Simulation summary

fcc calcium metal (space group Fm3̄m, cubic) was studied in AM05, where its elastic Debye temperature equals 220.7 K. In experiments on it, the Debye temperature is 230 K (fcc).
Within DFT (PBEsol), AlNbC2 (space group R-3m) is found to have an elastic Debye temperature of 746.5 K.
rhombohedral WVN (space group R3m, rhombohedral) was studied in DFT (PBEsol), where its elastic Debye temperature equals 426.0 K.
cubic Sr₃MgO₄ (space group Pm3̄m, cubic) was studied in DFT (PBEsol), where its elastic Debye temperature equals 491.9 K.
TaGa3 (space group I4/mmm) was studied in DFT (PBEsol), where its elastic Debye temperature equals 381.6 K.
tetragonal WIr₂Al (space group P4/mmm, tetragonal) was studied in r2SCAN meta-GGA, where its elastic Debye temperature equals 438.9 K.
Within PET-OMAD-S (machine-learned potential), Ba3MgS4 (space group Pm-3m) is found to have an elastic Debye temperature of 278.2 K.
cubic ZnLa (space group Pm3̄m, cubic) (keeping the MgLa lattice) was studied in DFT (PBEsol), where its elastic Debye temperature equals 197.8 K.
cubic MgPb₃S₄ (space group Pm3̄m, cubic) was studied in MACE-MPA-0 (machine-learned potential), where its elastic Debye temperature equals 226.8 K.
hexagonal W₂CSi (space group P6̄m2, hexagonal) was studied in DFT (PBEsol), where its elastic Debye temperature equals 516.2 K.
Within DFT (PBEsol), cubic Ba₄SO₃ (space group Pm3̄m, cubic) is found to have an elastic Debye temperature of 285.6 K.
Within DFT (PBEsol), tetragonal TiRu₂Ta (space group P4/mmm, tetragonal) is found to have an elastic Debye temperature of 352.7 K.